Simulation summary

With DFT (r2SCAN), we obtain for an As dopant on a Ge site (AsGe) (site 2 of 7) in Sn2Si5Ge7 (P1) (1-in-14 replacement) (remark: doubtful) a substitutional energy of 0.41 eV.
Calculations on a Cd dopant on a Rh site (CdRh) in intermetallic WRh3 (P6_3/mmc) (1-in-18 replacement) with TM (remark: doubtful: it includes the strain energy of another functional's geometry) yield a substitutional energy of 1.62 eV.